Calculated properties

one-shot HSE06 on r2SCAN+rVV10 orbitals and geometries gives a vacuum-separated Hf₀.₅Zr₀.₅O₂ (011) slab containing 8 cation planes and constructed from the non-centrosymmetric orthorhombic structure (space group Pca2_1) (polar axis c, Hf and Zr in alternate planes, with 2 H2O taken up on each face per 37 Å² cell) (remark: not checked against measurements; the bare film is only metastable; it may have no barrier to the lower form; sensitive to the arrangement of H; only metastable) a ΔIP vs. bare film (bulk VBM reference, mean of both surfaces) of -0.37 eV.

DFT (r2SCAN) gives the chlorine interstitial in gold (Au) (space group Fm3̄m) (under 1 bar of Cl2, if no compound forms) (remark: not checked against measurements; the small cell strains the interstitial, raising its energy) a log10 of the equilibrium concentration of dissolved Cl in atoms per host atom at 100 °C of -45.0, a log10 of the equilibrium concentration of dissolved Cl in atoms per host atom at 400 °C of -26.8 and a log10 of the equilibrium concentration of dissolved Cl in atoms per host atom at 800 °C of -18.3.

RPBE ΔSCF on r2SCAN+rVV10 geometries gives a W atom (in Cl4W; bonded to 4 Cl, and to Si and Ni of the surface) of reacted WCl5 (split into Cl4W (on Ni and Si) and Cl (on Si)) on bare Pnma-NiSi(010) (shortest cell edge along b) (coverage 0.89 per nm²) (remark: its lab check passed, but had no case like this; the thin slab distorts; the surface is metastable, as it has a lower form; its calibration, in a metal, may not carry over; other products may be lower; about the mean of a spin-split line; less sure for a transition metal in a compound) a W 4f7/2 binding energy (referenced to the Fermi level, calibrated to one measured line) of 31.88 eV.

hybrid DFT (HSE06) gives Re on Al's site in alpha-Al2O3 (space group R-3c) (charge -1, spin 1/2, about C1 symmetry, nucleus: Re with 6 O at 2.08 to 2.13 Å, part of the defect and with the most spin) a net spin within the atom's Voronoi cell of 0.777 electrons, a l = 0 projected spin population in the atom's PAW sphere of 0.008 electrons, a spin-up minus spin-down p occupation in the atom's PAW sphere of 0.008 electrons and a d contribution to the site's PAW-sphere spin magnetisation of 0.788 electrons.

TASK predicts that an interstitial C atom close to the interface between Al₂O₃ and 4H-SiC(0001) (3.6 Å into the 4H-SiC from interface 2, the C face, (000-1), of 4H-SiC against Al2O3, bonded to 1 C + 3 Si at charge +2, bonded to 1 C + 3 Si at charge -2) (remark: one site in one model; not converged with the cell's size; the same calculation in HSE06 missed its lab check) has a (+2/0) charge transition level above the VBM of 4H-SiC of 0.79 eV and a (0/-1) charge transition level above the VBM of 4H-SiC of 1.70 eV.

DFT (r2SCAN) gives Si:Mg (Fd-3m, 3.12 at.% substitutional, N_Mg = 1.5×10²¹ cm⁻³) (periodic array of neutral dopants, at the undoped r2SCAN lattice) (remark: not checked against measurements) a computed energy gap change attributable purely to doping-induced lattice strain of 0.028 eV.

r2SCAN on HSE06 geometries gives an iridium-on-silicon substitution in beta-silicon nitride (charge 0, spin 1/2, about Cs symmetry, nucleus: N with 2 Si at 1.71 Å and 1 Ir at 1.86 Å, 1.86 Å from the atom with the most spin) a ¹⁴N NQCC of 0.66 MHz and a net spin within the atom's Voronoi cell of 0.077 electrons.

optB86b-vdW on r2SCAN geometries predicts that interstitial Ti in NbB2 (space group P6/mmm) (remark: not checked against measurements; it pushes an atom of B off its site) has a solution energy of Ti relative to bulk Ti of 9.07 eV.

DFT (r2SCAN) gives Ti on Ga's site next to a vacancy of O in beta-Ga2O3 (space group C2/m) (on the Ga site with 6 O neighbours at a mean 2.00 Å and the O site with 3 Ga neighbours at a mean 1.87 Å, net spin 0 μB at charge +1 and 1 μB at charge 0) (remark: the pair isn't bound at some charges; this method missed its lab check) an ε(0/+1) − E_v of 2.76 eV and a donor ionization energy (0/+1) of 0.26 eV.

optB88-vdW on rev-vdW-DF2 geometries gives an ordered monolayer of the silanetriol C18H40O3Si (O-H* + R-Si(OH)3 → O-Si(OH)2R* + H2O, R = octadecyl) on Si(111), with one OH on each top Si atom (remark: not checked against measurements; the silanes aren't cross-linked; a small difference, which magnifies errors) a grafting energy per additional molecule between grafting densities of 3.13 and 3.91 nm⁻² (negative = favourable) of -2.2 eV.

r2SCAN on r2SCAN+rVV10 geometries predicts that a free-standing (100) film of 6 cation layers cut from β (C2/m) Ga2O3 (indexed on a 12.2 × 3.0 × 5.8 Å cell, 2×1 cell, bare, doped with 1 Si for Ga and 1 N for O per 35 Å² cell, dopants in the second cation layer) (remark: the same calculation in r2SCAN+rVV10 missed its lab check) has a seg. energy vs. mid-slab position (negative = favourable) of -0.145 eV per Si.

rev-vdW-DF2 predicts that RuCl₄(ads) on Zn-precovered Ru(0001) with an Zn areal density of 15.7 × 10^14 cm⁻² (1.02 nm² cell) (remark: this method missed its lab check on clean surfaces; it may split as it lands) has a change in adsorption energy relative to the clean surface (positive = weaker binding) of 2.37 eV.